{"compound": "B at the Σ13 (31-40)[0001] symmetric tilt grain boundary in hcp Ru", "system": "area per solute atom of 0.83 nm²", "method": "PBEsol", "remark": "the same calculation in r2SCAN missed its lab check", "lowest segregation energy, referenced to an interstitial site in bulk Ru (negative values favour segregation) [eV]": -1.96}